crystal & space group & system & method & remark & volume [Å³ per atom] \\
\hline
orthorhombic Fe$_3$Se & #63 & - & SevenNet-0 (machine-learned potential) & doubtful: it relaxed to a cell whose proportions differ from the given one's by over 8% & 14.0 \\
tetragonal Ag$_2$Te$_4$TiZn & #82 & - & LDA & - & 29.2 \\
trigonal Cd$_2$HgSn$_3$Te$_6$ & #156 & - & PET-MAD-S 1.6 (machine-learned potential) & - & 39.9 \\
AuCuAl2O4 & P-6m2 & at 4 GPa & HSE06 & - & 10.3 \\